Task: estimate the r²SCAN with spin–orbit coupling result for monoclinic C9H9BrO [#14].
Answer: SOC-induced valence-band spin splitting 0.00 meV, valence-band spin-splitting constant 0.00 eV Å, CB spin splitting 0.00 meV and spin-splitting strength α in the conduction band 0.00 eV Å

Task: estimate the r2SCAN result for tetragonal Ca2Au3Ga4Sb [#115].
Answer: width of the photon-energy range with hyperbolic dispersion 0.00 eV and average interband ε₂ between 800 and 2500 nm 43